Ti3IrRh2 (space group #123), Mg-for-Ti substitution (MgTi) (next to 4 Ir, 4 Rh and 4 Ti), 1 out of 12 / MACE-MPA-0 (machine-learned potential) / energy of substitution: 0.23 eV
InGa3Al4As8 (space group C2), neutral Ga-on-Al antisite (site 3 of 3), 32-atom cell, from the pure elements / r²SCAN / formation energy E_f: 0.36 eV
In4AlPAs4 (space group #119) / HISS / computed band-gap energy: 1.31 eV
Nb3Mo3PbSi (space group #146) / HSE / computed band-gap energy: 0.00 eV
Sn2GeS3Se3 (space group #156), Sb-for-Se substitution (SbSe) (site 2 of 3), 1 out of 12 / DFT-LDA / energy of substitution: 1.02 eV
V12MnAl3 (space group #47), neutral vacant vanadium site (Va_V) (site 2 of 5), calculated in a cell of 32 atoms / r²SCAN / mean outward relaxation of the nearest neighbours around the defect: -0.024 Å / maximum displacement of a host atom from its unrelaxed position: 0.116 Å
Ca3InGa, slab cut parallel to the (001) plane, t_film ≈ 8 Å, surface ∥ parent {110}_tet / HISS / computed band-gap energy: 0.00 eV
NbMnRuAl (space group F-43m) / OFR2 / net magnetization: 0.24 μB per atom